PET-OMat-S (machine-learned potential) run on ScNi4Ga (F-43m, no. 216), Va(Ga)^0 center, 24-atom cell, from the pure elements finished: energy of formation = 2.02 eV
r2SCAN run on Ge7Si9 (Cm), neutral Si vacancy (site 4 of 9), 48-atom cell, Ge-rich (remark: doubtful: a label or description may not fit the structure that was computed) finished: energy of formation = 3.85 eV
r²SCAN+rVV10 run on Sn3Se4 (R-3m, no. 166), Va(Se)^0 center (6-fold site), 28-atom cell, Se-rich finished: energy of formation = 1.34 eV
PBEsol run on La2PtAuZn4 (Amm2, no. 38), Pt(La)^0 center (next to 3 Au and 10 Zn), 32-atom cell, from the pure elements finished: energy of formation = 1.84 eV
HSE06 run on CaMo2Ge2C (P4/mmm, no. 123), Va(Mo)^0 center, 24-atom cell, from the pure elements (remark: doubtful: it includes the strain energy of another functional's geometry) finished: energy of formation = 3.45 eV
PET-OMat-S (machine-learned potential) run on MgMnBi2S4Cl2 (C2/m), neutral Bi vacancy, 30-atom cell, from the pure elements (remark: not the ground state) finished: energy of formation = 1.51 eV
TM run on CrS2 (R3m, no. 160), O(i)^0 center, 48-atom cell, S-rich (remark: doubtful: it includes the strain energy of another functional's geometry) finished: energy of formation = -0.63 eV
r2SCAN run on Cd7ZnSe5Te3 (P3m1, no. 156), Te(Cd)^0 center (site 7 of 7), 48-atom cell, from the pure elements finished: energy of formation = 2.76 eV
BEEF-vdW run on TiPt9Pd2 (P4/mmm, no. 123), Ti(Pt)^0 center (site 1 of 4), 24-atom cell, from the pure elements (remark: doubtful: it includes the strain energy of another functional's geometry) finished: energy of formation = -1.00 eV
HSE06 run on TaNb3Co6Cu2 (Cm), neutral Cu-on-Nb antisite (next to 10 Co, 2 Cu, 3 Nb and 1 Ta), 36-atom cell, from the pure elements (remark: doubtful: it includes the strain energy of another functional's geometry) finished: energy of formation = 0.39 eV
MACE-MPA-0 (machine-learned potential) run on BaAg3In4 (P4/mmm, no. 123), Va(Ag)^0 center (5-fold site), 32-atom cell, from the pure elements finished: energy of formation = 0.60 eV
rMS-RPBEl run on Mg3La4 (Cmmm, no. 65), Va(Mg)^0 center (site 2 of 2), 28-atom cell, Mg-rich (remark: doubtful: it includes the strain energy of another functional's geometry) finished: energy of formation = 0.94 eV
BEEF-vdW run on Nb2Mo2S7Se (Pm, no. 6), Va(S)^0 center (site 1 of 7), 24-atom cell, from the pure elements (remark: doubtful: it includes the strain energy of another functional's geometry) finished: energy of formation = 2.74 eV
r2SCAN run on Sr2CaPd3Sb4 (P-4m2, no. 115), Va(Sb)^0 center (site 3 of 3), 30-atom cell, from the pure elements finished: energy of formation = 1.95 eV
LDA run on GaAlBP3 (P3m1, no. 156), Al(B)^0 center, 54-atom cell, from the pure elements finished: energy of formation = -1.84 eV
PBEsol run on LaYSc2O6 (Pmn21, no. 31), Va(O)^0 center (site 4 of 4), 40-atom cell, from the pure elements finished: energy of formation = 6.60 eV
optPBE-vdW run on LaTa2N4 (Cmcm), neutral N vacancy (next to 2 Ta), 42-atom cell, from the pure elements (remark: doubtful: it includes the strain energy of another functional's geometry) finished: energy of formation = 3.08 eV
r2SCAN run on ScGe3 (Cmcm), neutral Ge vacancy (site 2 of 3), 32-atom cell, Ge-rich finished: energy of formation = 1.30 eV
vdW-DF2 run on InAlPAs (I212121, no. 24), Va(Al)^0 center, 32-atom cell, from the pure elements (remark: doubtful: it includes the strain energy of another functional's geometry) finished: energy of formation = 3.78 eV
r2SCAN run on MgZr2N (R3m, no. 160), Va(N)^0 center, 28-atom cell, from the pure elements finished: energy of formation = 4.33 eV
PET-OMat-S+D3(BJ) (machine-learned potential) run on Ca6ZrSe8 (Fm-3m, no. 225), Ca(i)^0 center, 30-atom cell, from the pure elements finished: energy of formation = -2.30 eV
PET-OMat-S (machine-learned potential) run on MgZr3Pt2PdIn2 (Cm, no. 8), Va(Zr)^0 center (13-fold site), 27-atom cell, from the pure elements finished: energy of formation = 2.17 eV
LDA run on Ba7Sb4O (C2/m), neutral Sb vacancy (7-fold site), 36-atom cell, from the pure elements (remark: doubtful: it includes the strain energy of another functional's geometry) finished: energy of formation = 4.67 eV
PET-OMat-S (machine-learned potential) run on InGaAl2P4 (I-42m, no. 121), Ga(Al)^0 center, 40-atom cell, from the pure elements finished: energy of formation = 0.44 eV
PET-MAD-S 1.6 (machine-learned potential) run on Si3C2Ge (P-4m2, no. 115), Va(Ge)^0 center, 48-atom cell, from the pure elements finished: energy of formation = -1.31 eV
r2SCAN run on Sn7Si9 (Cm), neutral Si vacancy (site 4 of 9), 48-atom cell, Si-rich (remark: doubtful: a label or description may not fit the structure that was computed) finished: energy of formation = -0.16 eV
PBEsol run on Ta4V2C3 (P3m1), neutral O interstitial, 36-atom cell, from the pure elements finished: energy of formation = -2.61 eV
PBEsol+D3(BJ) run on In8PAs6Sb (Pmm2, no. 25), Va(In)^0 center (next to 2 As, 1 P and 1 Sb), 32-atom cell, from the pure elements (remark: doubtful: it includes the strain energy of another functional's geometry) finished: energy of formation = 2.67 eV
HSE06 run on YCrO4F (C2/m, no. 12), Va(O)^0 center (site 1 of 3), 28-atom cell, from the pure elements finished: energy of formation = 2.39 eV
PET-OMat-S (machine-learned potential) run on Pd2Ni12Ge7 (P-6, no. 174), Ni(Ge)^0 center (site 1 of 3), 42-atom cell, from the pure elements finished: energy of formation = 1.78 eV
r2SCAN run on CuIn3As2Se2 (P-4m2, no. 115), Va(As)^0 center, 32-atom cell, from the pure elements finished: energy of formation = 2.69 eV
HSE06 run on Y3Sc4AlN8 (P2, no. 3), Sc(Y)^0 center (site 3 of 3), 32-atom cell, from the pure elements (remark: doubtful: it includes the strain energy of another functional's geometry) finished: energy of formation = -0.60 eV